Calculated properties

formula & space group & theory & result & lab value \\
\hline
Cd2ZnTe3 & Cc & r²SCAN & density ρ 5.68 g/cm³; decomposition energy (negative if stable) 5 meV atom⁻¹; cohesive energy 2.30 eV per atom & - \\
ScInN2 & Pmc21 & r²SCAN & shear elastic modulus 48 GPa; modulus of elasticity in tension 129 GPa & - \\
LiSbSe2 & Pnma & r2SCAN+rVV10 & magnetization M 0.00 Bohr magnetons per atom & - \\
Zr2CuGa3 & Cm & r²SCAN & atomic volume 16.8 A^3/atom & - \\
cadmium germanium phosphide chalcopyrite & - & an optimally tuned hybrid with spin-orbit coupling & theoretical VBM–CBM gap 1.58 eV & band gap = 1.8 eV (0 K) \\
CaCuZn3 & Cmcm & r2SCAN+rVV10 & density ρ 5.64 g/cm³; cohesive energy 2.47 eV per atom; N(EF) 0.442 per eV per atom & - \\
HfTa5C6 & C2/m & r²SCAN & shear elastic modulus 227 GPa; modulus of elasticity in tension 551 GPa & - \\
ScMg5Pd6 & P2/m & r²SCAN & density ρ 6.91 g/cm³; decomposition energy (negative if stable) 2 meV atom⁻¹; cohesive energy 3.85 eV per atom; N(EF) 0.42 per eV per atom & - \\